Computed values

## tetragonal CdSe₄Sn₂Zn in I4̄2m
rev-vdW-DF2 results
cell volume per atom: 31.6 A^3/atom

## orthorhombic Al₅NiPdSr in Imm2
r²SCAN+rVV10 results
cell volume per atom: 18.0 A^3/atom

## tetragonal LaN₄Rb₂Re in I4̄, external pressure of 1 GPa
PBEsol results
cell volume per atom: 20.4 A^3/atom

## tetragonal Fe₄Si₄U in I4/m
r2SCAN results
remark: not the ground state; doubtful
cell volume per atom: 14.4 A^3/atom